First-principles data

When substitutional Ta on the In site in bixbyite indium oxide (Ia3̄, cubic) (charge +2, on the In site with 6 O at 2.13 to 2.23 Å, atom: In with 6 O at 2.15 to 2.31 Å, 3.4 Å from the defect) is calculated with r2SCAN, the ground-state Bader charge of In is 1.94 e and the In Bader charge variation ΔQ with respect to the perfect lattice is 0.00 e.

When a Si dangling bond back-bonded to three O atoms near the SiO₂/Si(001) interface (3.1 Å deep in a-SiO₂, measured from interface 1) is calculated with HSE06 (remark: one site in one model; one charge is only metastable; this method missed its lab check), the vertical trap level E_T − E_V(Si) for charge -1 → 0 is 0.17 eV, the relaxation energy after the vertical transition from charge -1 to 0 is 1.35 eV and the configuration-coordinate difference ΔQ between the 0 and -1 charge states is 3.8 amu^½ Å.

We ran r2SCAN-D4//ωB97X-D3(BJ) on the gas-phase dissociative electron attachment e⁻ + MoO(Me-amd) → Mo(Me-amd)⁻ + O (Me-amd: N,N'-dimethylacetamidinato) (remark: not checked against measurements; a ground state's spin is unsure) and found that its reaction threshold energy from thermochemistry at 0 K is 6.72 eV.

We ran optB88-vdW//rev-vdW-DF2 on the CH₃N/HfSi(210) adsorption system (Si-terminated surface, crystal axes chosen so that b < c < a) (remark: the same calculation in rev-vdW-DF2 missed its lab check) and found that its formation energy relative to CH₄(g), NH₃(g) and H₂(g) is -0.34 eV.